The (100) surface of Ag5SF4 in I4/m (7.8 Å film) was studied in HSE06 (remark: doubtful: it includes the strain energy of another functional's geometry), where its surface energy equals 0.30 J/m2.
Within HISS, PdCu₃(0001) surface in P6₃/mmc (slab thickness = 8.4 Å) (remark: doubtful: it includes the strain energy of another functional's geometry) is found to have a surface energy of 1.33 J/m2.
Pt₅Ni₄(100) surface in C2/m (slab thickness = 8.0 Å) was studied in MACE-MPA-0 (machine-learned potential), where its surface energy equals 2.04 J/m2.
Within SevenNet-0 (machine-learned potential), CuCd₂GaS₄(010) surface in Cm (slab thickness = 3.9 Å) is found to have a surface energy of 0.21 J/m2.
Within r²SCAN, Nb₄MoGe₃(101) surface in I4/mcm (slab thickness = 6.8 Å) is found to have a surface energy of 2.02 J/m2.
Within PBEsol, CdCoOS(100) surface in P4/nmm (slab thickness = 11.2 Å) is found to have a surface energy of 0.71 J/m2.
Within WC, the (10-10) surface of HfMoAs in P-62m (18.3 Å film) (remark: doubtful: it includes the strain energy of another functional's geometry) is found to have a surface energy of 2.28 J/m2.
Within PBEsol, NiBi(100) surface in Cmcm (slab thickness = 7.4 Å) is found to have a surface energy of 0.99 J/m2.
Ti₂PBi(112̄0) surface in P6₃/mmc (slab thickness = 5.4 Å) was studied in PET-MAD-S 1.6 (machine-learned potential), where its surface energy equals 1.52 J/m2.
Within LDA, Cu₃Si(0001) surface in P6₃/mmc (slab thickness = 4.1 Å) (remark: doubtful: it includes the strain energy of another functional's geometry) is found to have a surface energy of 1.49 J/m2.
The (110) surface of TaNb2W3 in P4/mmm (6.8 Å film) was studied in HSE06 (remark: doubtful: it includes the strain energy of another functional's geometry), where its surface energy equals 3.21 J/m2.
The (010) surface of PbSnS2 in Pmmn (8.8 Å film) was studied in HSE06 (remark: doubtful: it includes the strain energy of another functional's geometry), where its surface energy equals 0.20 J/m2.
RhCo₂Al₃(110) surface in P4/mmm (slab thickness = 4.1 Å) was studied in MACE-MPA-0 (machine-learned potential), where its surface energy equals 2.06 J/m2.
α-quartz GeO₂(101̄1) surface (slab thickness = 10.3 Å) was studied in HISS (remark: doubtful: it includes the strain energy of another functional's geometry), where its surface energy equals 1.56 J/m2.
Within PBEsol, the (110) surface of Ta2AuAl in P4/mmm (6.0 Å film) is found to have a surface energy of 2.37 J/m2.
The (001) surface of Ag4Cu3 in C2/m (7.5 Å film) was studied in PBEsol, where its surface energy equals 1.19 J/m2.
Within HSE06, Co₆Ni₃Cu(010) surface in Amm2 (slab thickness = 12.3 Å) (remark: doubtful: it includes the strain energy of another functional's geometry) is found to have a surface energy of 1.85 J/m2.
Ag₃ZnIn₃(0001) surface in P6₃/mmc (slab thickness = 8.9 Å) was studied in PBEsol, where its surface energy equals 0.81 J/m2.
Within r²SCAN, Sr₂TcO₄(001) surface in I4/mmm (slab thickness = 12.8 Å) is found to have a surface energy of 0.82 J/m2.
Within r²SCAN, LaPdAuIn(112̄0) surface in R3m (slab thickness = 4.7 Å) is found to have a surface energy of 0.92 J/m2.
Within PBEsol, CsNa₂Bi(101̄0) surface in P3̄m1 (slab thickness = 9.7 Å) is found to have a surface energy of 0.29 J/m2.
The (10-10) surface of Ti2Co3Si in P63/mmc (12.4 Å film) was studied in MACE-MPA-0 (machine-learned potential), where its surface energy equals 2.55 J/m2.
Within r²SCAN, Hf₂TiCrN₄(100) surface in I4̄m2 (slab thickness = 10.9 Å) (remark: doubtful) is found to have a surface energy of 1.35 J/m2.
LaPdNiSb₂(100) surface in P4/nmm (slab thickness = 9.1 Å) was studied in r²SCAN+rVV10, where its surface energy equals 1.08 J/m2.